Simulation summary

When CoCu<sub>6</sub>Ni<sub>2</sub>Pt<sub>3</sub> in #25 ((100) biaxial strain, ε = +2.4%) is calculated with GGA-PBEsol (remark: doubtful), the energy relative to the unstrained cell is 13.58 meV/atom.